DFT results

Sr8PtBi5 [I-4] was studied in r²SCAN+rVV10, where its ρ × λ (worst axis) equals 75.9 ×10⁻¹⁶ Ω m². Within r²SCAN, ScHf3Zr3N8 [R-3m] is found to have an elastic tensor component C11 of 476 GPa, an elastic tensor component C12 of 123 GPa, an elastic tensor component C13 of 139 GPa, an elastic tensor component C33 of 457 GPa, an elastic tensor component C44 of 190 GPa and an elastic tensor component C14 of -22.2 GPa. Within r²SCAN+rVV10, In4GeSb2Po [I-42m] is found to have a mean net atomic charge of In from Bader analysis of 0.53 e, a mean net atomic charge of Ge from Bader analysis of -0.49 e, a mean net atomic charge of Sb from Bader analysis of -0.55 e and a mean net atomic charge of Po from Bader analysis of -0.54 e. Y3Mg3IrCuAg [P-6] was studied in r²SCAN, where its lightness (L*) equals 80, its CIELAB a* (+ red, − green) equals 4, its CIELAB b* equals 4 and its CIELAB chroma C* equals 5. Rh4ZnSi2 [P4/mmm] was studied in r²SCAN, where its σ_abs/V for a small spherical nanoparticle in water at λ = 400–700 nm equals 19 μm²/μm³ and its σ_abs/V for a small spherical nanoparticle in water at λ = 700–1350 nm equals 7.1 μm²/μm³. K2SnGeBr6 [R3] was studied in r²SCAN, where its r2SCAN band gap without spin-orbit coupling equals 1.82 eV. Within r²SCAN, URh6In [P4/mmm] is found to have a ΔHf of -0.50 eV/atom. SrPd3In3 [P6_3/m] was studied in r²SCAN, where its DOS(EF) equals 0.26 per eV per atom. AgZn6Ga [R-3] was studied in r²SCAN, where its ρ × λ (worst axis) equals 12.5 ×10⁻¹⁶ Ω m². Within r²SCAN, Sr2Rh2Sb [C2/c] is found to have an elastic tensor component C46 of 6.2 GPa. Within r²SCAN, Ca2AuZn7 [P-4m2] is found to have an ε1 at 633 nm of -21 and an absorptive part ε2 of the complex permittivity for 633 nm light of 11. Within r²SCAN, CoPtCuGa [F-43m] is found to have a Fermi-level DOS including spin-orbit effects of 0.33 per eV per atom.